First-principles data

1. Ni<sub>4</sub>PdTi [F-43m, cubic], point defect V<sub>Pd</sub><sup>0</sup>, 24-atom cell, chemical potentials of the pure elements: MACE-MPA-0 (machine-learned potential) defect formation energy 2.31 eV
2. Co3Si [P63/mmc]: LDA density of states within about 0.4 eV of the Fermi level 1.377 states/eV per atom
3. Ca<sub>8</sub>Sb<sub>5</sub>Te [I-4, tetragonal], point defect Sn<sub>Sb</sub> (site 1 of 2), 1 in every 10 substituted: HSE06 (remark: doubtful: the average over energy may be far from the value at the Fermi level itself, and can even change the other way) density of states within about 0.4 eV of the Fermi level 0.302 states/eV per atom
4. AlGa<sub>2</sub>N<sub>3</sub>(110) [C222<sub>1</sub>, orthorhombic], 8.5 Å thick: HSE06 ionization potential 6.11 eV
5. Pd<sub>4</sub>Sn [Fdd2, orthorhombic]: PBEsol (remark: without LO-TO splitting) top optical phonon 212 cm⁻¹
6. AuBiNiSn(11-20) [P3m1, trigonal], 4.2 Å thick: PBEsol (remark: doubtful) work function 4.08 eV
7. CuHg<sub>2</sub>InSe<sub>4</sub> [Cm, monoclinic]: MACE-MPA-0 (machine-learned potential) volume 28.1 Å³ per atom
8. Au2Sn3 [R-3c], (10-11) surface, 11.7 Å film: r²SCAN+D3(BJ) density of states within about 0.2 eV of the Fermi level 0.443 states/eV per atom
9. C<sub>4</sub>HfMoTa<sub>2</sub> [I-4m2, tetragonal], point defect V<sub>Mo</sub><sup>0</sup>, 32-atom cell, chemical potentials of the pure elements: PBEsol defect formation energy 3.41 eV
10. Pt<sub>2</sub>S<sub>2</sub>Se<sub>4</sub>Zr [Cm, monoclinic], two-dimensional (2D) nanosheet, 4-layer-thick film: rVV10 calculated smallest direct gap 0.718 eV
11. La<sub>2</sub>PdZn(100) [P2<sub>1</sub>/m, monoclinic], 11.1 Å thick: PET-MAD-S 1.6 (machine-learned potential) surface energy 0.70 J/m²
12. Ru2Si [C2/m]: MGGAC density of states within about 0.2 eV of the Fermi level 0.620 states/eV per atom
13. Rb2LiCrI6 [#164], (10-10) slab, thickness t = 6.8 Å: PBEsol electron affinity 3.97 eV
14. Cd<sub>4</sub>S<sub>3</sub>Te [Pm, monoclinic]: r²SCAN lattice constant a 6.971 Å, lattice constant b 4.280 Å, lattice constant c 7.408 Å
15. Au<sub>3</sub>In<sub>2</sub>Pd<sub>2</sub>(100) [C2/m, monoclinic], 8.6 Å thick: vdW-DF3-opt2 work function 4.88 eV
16. L1₂-ordered AgPt<sub>3</sub>, point defect Li<sub>Pt</sub>, 1 in every 24 substituted: MACE-MPA-0 (machine-learned potential) substitution energy -1.22 eV